We ran DFT-PBEsol on rhombohedral Sn2Si3 (R3m) and found that its cell parameter a is 4.127 angstrom and its c-axis length is 51.33 angstrom.
We ran hybrid DFT (HSE06) on 1:2 ordered perovskite barium magnesium niobate and found that its calculated maximum bandgap in the neighbourhood of the Fermi energy is 4.234 eV and its calculated E_gap (HOMO-LUMO) is 4.234 eV.
We ran DFT (r2SCAN) on the trigonal MgZnTe2(11-20) surface (P3m1) (4.4-Å-thick slab) and found that its specific surface energy is 0.3 J/m^2.
When the cubic europium(II) fluoride(111) surface (13.3-Å-thick slab) is calculated with DFT-PBEsol, the specific surface energy is 0.4 J/m^2.
When the (001) surface of Cu2S (P43212) (13.0 Å film) is calculated with PBEsol+D3(BJ), the conduction band minimum below the vacuum level is 3.7 eV. In experiments on Cu2S (phase not stated), the electron affinity is 4.3 eV.
When the (010) surface of Cd2SiO4 (Pbam) (9.7 Å film) is calculated with DFT-PBE, the calculated band gap Eg is 0.6 eV.
We ran PET-OMat-S (machine-learned potential) on InCu2Sb (P-6m2) and found that its average volume per atom is 19 Å^3/atom.
We ran HSE06@PBE on the (111) surface of cubic strontium hydride (SrH2) (Fm-3m) (10.2-Å-thick slab) and found that its conduction band minimum below the vacuum level is 2.2 eV.
When hexagonal ZrSiC2 (P63mc) is calculated with DFT-PBEsol (remark: doubtful), the mean high-frequency relative permittivity is 14.60 and the long-wavelength index of refraction (isotropic average) is 3.820.
We ran DFT (r2SCAN) on Mg substituting for Cu in CuAlSiSe4 (C2) (1 in 6) and found that its energy of substitution is -2.1 eV.
When a sheet of MoSeTe (P-3m1) (1 layer) is calculated with HSE06@PBE, the calculated smallest direct gap is 1.898 eV.
We ran SevenNet-l3i5 (machine-learned potential) on Mg2SnO2Se2 (Cm) and found that its E_f is -1.4 eV per atom.
When a sheet of rhombohedral CrCl3 (R-3) (2 layers) is calculated with DFT (r2SCAN), the maximum spin magnetic moment on a single atom is 2.958 μB.
We ran HSE06@PBE on the zircon-type ZrSiO4(110) surface (7.0-Å-thick slab) and found that its ionization potential (IP) is 9.0 eV.
We ran DFT-PBEsol on the monoclinic TiGe2O6(001) surface (C2/c) (10.5-Å-thick slab) and found that its specific surface energy is 1.2 J/m^2.
When neutral interstitial H (H_i) in orthorhombic In2AlNAs2 (Imm2) (pure-element reservoirs, 30-atom supercell) is calculated with DFT (r2SCAN), the E_f is 0.1 eV.
When the (010) surface of Ga4AlAs4Sb (Cm) (6.1 Å film) is calculated with DFT-PBEsol, the conduction band minimum below the vacuum level is 4.9 eV.
When a free-standing 2D crystal of monoclinic W2Se3Te (P21/m) (1L) is calculated with DFT (LDA) (remark: doubtful), the conduction band minimum below the vacuum level is 3.6 eV.
When the hexagonal CaAgAs(11-20) surface (P63/mmc) (11.1-Å-thick slab) is calculated with PBE+D3(BJ) (remark: doubtful: it includes the strain energy of another functional's geometry), the specific surface energy is 1.2 J/m^2.
We ran DFT (LDA) on the (010) surface of Ga3AlN4 (Cm) (7.9 Å film) and found that its ionization potential (IP) is 6.0 eV.
We ran DFT (LDA) on Pb substituting for Al in AlN (Fm-3m) (1 in 27) (remark: doubtful: it includes the strain energy of another functional's geometry) and found that its energy of substitution is 10.0 eV.
We ran rev-vdW-DF2 on a free-standing 2D crystal of orthorhombic vanadium(III) oxychloride (VOCl) (Pmmn) (2-layer stack) and found that its mean distance to the closest neighbouring atom is 2.083 angstrom, its thickness between the outermost atoms is 13.03 angstrom and its average interlayer distance d is 7.856 angstrom.
When monoclinic InGa3Se4 (Cm) is calculated with PBE+D3(BJ), the average interlayer distance d is 8.053 angstrom.
When tetragonal NaAgO (I4/mmm) is calculated with DFT-PBEsol, the calculated maximum bandgap in the neighbourhood of the Fermi energy is 1.303 eV and the calculated E_gap (HOMO-LUMO) is 1.303 eV.
We ran DFT-PBE on trigonal In2AlSbAs2 (P3m1) and found that its average volume per atom is 29 Å^3/atom.
When the rock-salt zirconium nitride(110) surface (8.1-Å-thick slab) is calculated with DFT-PBE, the density of states N(E) averaged over approximately EF ± 0.2 eV is 0.509 states/eV per atom.
When the monoclinic Ga3Al2As5(010) surface (Cm) (6.0-Å-thick slab) is calculated with DFT-PBEsol, the conduction band minimum below the vacuum level is 5.0 eV.
When tetragonal ZnCdTe2 (P-4m2) is calculated with HSEsol, the calculated maximum bandgap in the neighbourhood of the Fermi energy is 1.547 eV and the calculated E_gap (HOMO-LUMO) is 1.547 eV.
When a neutral vacant In site (Va_In) in tetragonal indium phosphide (InP) (I-4m2) ((001) biaxial strain ε = +2%, 32-atom cell, In-rich limit) is calculated with optB88-vdW (remark: doubtful: it includes the strain energy of another functional's geometry), the E_f is 3.4 eV.
We ran DFT-PBE on the vacancy-ordered double perovskite cesium hexabromoplatinate(110) surface (7.8-Å-thick slab) and found that its conduction band minimum below the vacuum level is 4.7 eV.
When the (10-10) surface of CoCu (P-3m1) (8.7 Å film) is calculated with RPBE, the work function is 4.5 eV.
When monoclinic In2Ga2As3P (Cm) is calculated with RPBE+D3 (remark: doubtful: the gap is so narrow that the bands may be crossed or inverted), the calculated band gap Eg is 0.1 eV.